- thermal ALD, film: MoSi2, starting surface: tetragonal MoSi2(112), Si-terminated, pulse sequence: MoO2Cl2, Si2H6, doses: 10 Pa for 2 s then 100 Pa for 10 s, with 5 s purges: a mean-field microkinetic model on RPBE//rev-vdW-DF2 (worse than guessing on published processes) (remark: this model missed its lab check; some by-products' volatility is assumed; saturation is unsure, as dense layers rebuild the surface; no growth of MoSi2, with solid SiO2 favoured; that may be false, as this functional puts deposition too far uphill) net per-cycle Mo growth at 200 °C 0.00 atoms/nm², net per-cycle Si growth at 200 °C 0.00 atoms/nm²
- Mo thermal ALD on Mo(110) with MoO2I2 as the precursor and CH3OH as the co-reactant, doses: 10 Pa for 2 s then 100 Pa for 10 s, with 5 s purges: a mean-field microkinetic model on rev-vdW-DF2 (worse than guessing on published processes) (remark: this model missed its lab check; saturation is unsure, as dense layers rebuild the surface; no growth of Mo, with solid MoO2 favoured; that may be false, as this functional puts deposition too far uphill) net per-cycle Mo growth at 300 °C 0.00 atoms/nm²
- Mo5Si3 thermal ALD with alternating MoO2Cl2 and SiH3N(CH3)2 pulses, MoO2Cl2 first, on Si-terminated Mo5Si3(110), doses: 10 Pa for 2 s then 100 Pa for 10 s, with 5 s purges: a mean-field microkinetic model on RPBE//rev-vdW-DF2 (worse than guessing on published processes) (remark: this model missed its lab check; some by-products' volatility is assumed; saturation is unsure, as dense layers rebuild the surface; no growth of Mo5Si3, with solid SiO2 favoured; that may be false, as this functional puts deposition too far uphill) net per-cycle Mo growth at 100 °C 0.00 atoms/nm², net per-cycle Si growth at 100 °C 0.00 atoms/nm², net per-cycle Mo growth at 200 °C 0.00 atoms/nm², net per-cycle Si growth at 200 °C 0.011 atoms/nm², net per-cycle Mo growth at 300 °C 0.00 atoms/nm², net per-cycle Si growth at 300 °C 0.00 atoms/nm²
- thermal ALD of Mo2N by sequential Mo(CO)6 and then N2H4 exposures on Mo/N-terminated β-phase Mo2N(001), doses: 10 Pa for 2 s then 100 Pa for 10 s, with 5 s purges: a mean-field microkinetic model on optB88-vdW//rev-vdW-DF2 (worse than guessing on published processes) (remark: this model missed its lab check; the model lacks some of a nitride's states, so a lack of growth may be false; growth from the precursor alone may be false; the model has no sink for the precursor's carbon, so any that stays limits growth; saturation is unsure, as dense layers rebuild the surface; no growth of Mo2N, with solid C favoured; that may be false, as this functional puts deposition too far uphill) net per-cycle Mo growth at 100 °C 0.00 atoms/nm², net per-cycle N growth at 100 °C 0.00 atoms/nm²